First-principles data

Q: What does transition-state theory on optB88-vdW//r2SCAN+rVV10 give for the reaction O-[C4H12NSi]* + Hf(MeCp)2Me(OMe) → O-Hf(MeCp)2(OMe)* + [C4H12NSi]Me (Hf(MeCp)2Me(OMe) = methoxo(methyl)bis(methylcyclopentadienyl)hafnium) at a full inhibitor layer of bis(dimethylamino)dimethylsilane (bound by SiMe2(NMe2)2 + H* → SiC4H12N* + C2H7N; 2.1 per nm²), less one molecule per cell, on a-SiO<sub>2</sub> with a surface OH coverage of 4.1 per nm² (1.45 nm² periodic slab, gas held at 10 Pa) (remark: not checked against measurements; a higher saddle may lie on the way; from a constrained structure, not a true saddle; one patch of a glass that a learned potential made; the reference layer relaxed to a lower form; the slab has a lower form; with estimated vibrations)?
A: The decadic logarithm of the rate coefficient in s⁻¹ for reaction out of the adsorbed state at 250 °C is -18.0.

Q: What does DFT (r2SCAN) give for P on C's site next to interstitial H in 4H-SiC in P63mc (4H polytype, charge 0, on the C site with 4 Si at 1.89 Å) (remark: such values missed their lab check; the frozen core may make Si's shifts 10 to 20% too large)?
A: The initial-state Si 2p core-level binding energy shift relative to the pristine crystal for an atom 5.3 Å from the defect center is -0.15 eV.

Task: estimate the r2SCAN+rVV10 result for HfO<sub>2</sub> in the monoclinic P21/c phase (ε<sub>xx</sub> = ε<sub>yy</sub> = 0% referred to the polar phase's (101) plane, this phase's own lowest-energy orientation) (remark: the monoclinic phase is strongly distorted).
Answer: average Born effective charge of Hf 5.28 e and average Born effective charge of O -2.64 e

Task: estimate the CCSD(T) with measured sublimation enthalpies result for the reaction Ir(acac)(CO)2(g) + 6 HCOOH(g) → Ir(s) + 13 CO(g) + 13/2 H2(g) + 3 H2O(g) (acac: acetylacetonate).
Answer: reaction enthalpy ΔH at T = 298 K 7.82 eV

Task: estimate the DFT (r2SCAN) result for an O atom (bonded to 2 In and 1 Zn; 3.32 Å from the defect) at interstitial H (charge -1; as H on metal; nearest metals In at 1.8 Å, Ga at 2.7 Å, Zn at 2.8 Å, Ga at 3.1 Å and In at 3.3 Å) in low-density amorphous InGaZnO<sub>4</sub> (4.75 g/cm³) (remark: such values missed their lab check; a learned potential made the glass; usually not the lowest form at this charge; the sign means little, as η is near 1).
Answer: ¹⁷O quadrupolar coupling constant C_Q 5.72 MHz and η<sub>Q</sub> 0.96

Task: estimate the optB88-vdW//rev-vdW-DF2 result for CCHCHCHC adsorbed on Al/Co-terminated CoAl(110) (remark: the same calculation in rev-vdW-DF2 missed its lab check).
Answer: E<sub>f</sub> (vs. CH<sub>4</sub>(g), H<sub>2</sub>(g)) 4.74 eV

Task: estimate the ωB97X-D3(BJ) result for gaseous Hthd⁺ (doublet, cation of: 2,2,6,6-tetramethyl-3,5-heptanedione (enol)).
Answer: lowest net Hirshfeld charge on any CH<sub>3</sub> fragment 0.08 e, most positive Hirshfeld charge on a single CH<sub>3</sub> group 0.09 e, minimum Hirshfeld atomic charge among C atoms with no attached H -0.01 e, Hirshfeld charge of the most positive C site with no H attached 0.22 e, net Hirshfeld charge on the OH fragment 0.11 e and net Hirshfeld charge on the CH fragment 0.16 e

Task: estimate the r2SCAN-D4//ωB97X-D3(BJ) result for the appearance of F⁺ from gaseous AlFI under electron impact (co-products: AlI + 2 e⁻) (remark: not checked against measurements).
Answer: E<sub>th</sub> (thermochemical, 0 K) 22.49 eV

Task: estimate the DFT (PBEsol) result for Si-site P in B20 CoSi in P2<sub>1</sub>3 (remark: not checked against measurements).
Answer: algebraically smallest eigenvalue of P<sub>ij</sub>, the elastic dipole tensor (positive if the crystal expands) -2.6 eV, second-largest principal component of the elastic dipole tensor (positive if the defect expands the lattice) -0.5 eV and largest eigenvalue of the defect force-dipole tensor (positive when the defect expands the lattice) -0.5 eV

Q: What does a collision-limit estimate on PBE0-D3(BJ) give for the gas-phase reaction Cu(acac)(vtms) → Cu(acac) + SiMe3(vinyl) (acac: acetylacetonato, vtms: vinyltrimethylsilane) (remark: not checked against measurements)?
A: The log10 of an upper bound on the high-pressure rate constant in s⁻¹ at 200 °C is 0.2, the log10 of an upper bound on the high-pressure rate constant in s⁻¹ at 300 °C is 3.6 and the log10 of an upper bound on the high-pressure rate constant in s⁻¹ at 400 °C is 6.0.

Q: What does B3LYP-D4/C-PCM give for the first transition state in the aqueous oxidation of the Si-Si bond of SiF-Si under the dimer of a nine-atom cage cut from Si(100) and capped with H (a cluster model of silicon) by peracetic acid (3 further explicit waters, etchant at 1 mol/L, multistep oxidation; at this point: Si-O forms and H transfer)?
A: The d(Si–Si) for the bond to the leaving group is 2.358 angstrom, the imag. freq. (abs. value) is 137 cm⁻¹, the forming Si–O bond distance is 2.204 angstrom and the forming bond–leaving group bond angle is 87 °.

Task: estimate the RPBE//rev-vdW-DF2 result for the loss of one F atom from adsorbed SiH<sub>2</sub>F to the W(110) surface, leaving SiH<sub>2</sub>* and F* (remark: not checked against measurements).
Answer: ΔE<sub>rxn</sub> (species adsorbed separately) 0.38 eV